{"formula": "AlCl3", "sg": "C2/m, #12", "case": "+1% axial strain along [010] at fixed cross-section", "xc": "PBE+D3(BJ)", "average distance from each atom to its closest neighbor [Å]": 2.330, "smallest first-neighbour distance of chlorine [Å]": 2.328, "maximum distance from Cl to its first-shell neighbors [Å]": 2.336}
{"formula": "Sr2CoMnO5", "sg": "P4/mmm", "case": "+2.4% uniaxial strain along [001], other dimensions held", "xc": "DFT-PBE", "average distance from each atom to its closest neighbor [Å]": 2.085, "smallest first-neighbour distance of oxygen [Å]": 1.882, "maximum distance from O to its first-shell neighbors [Å]": 1.995}
{"formula": "Ba2Bi2O5", "sg": "P21/c", "case": "+2.4% biaxial strain in the (001) plane, other dimensions held", "xc": "DFT-r2SCAN", "average distance from each atom to its closest neighbor [Å]": 2.238, "smallest first-neighbour distance of bismuth [Å]": 2.085, "maximum distance from Bi to its first-shell neighbors [Å]": 2.456}
{"formula": "ordered In0.25Sc0.75N", "sg": "Pm, #6", "case": "using the InGa3N4 cell parameters", "xc": "DFT-PBEsol", "average distance from each atom to its closest neighbor [Å]": 1.985, "average distance from the Sc site to its 4 nearest neighbors [Å]": 1.985}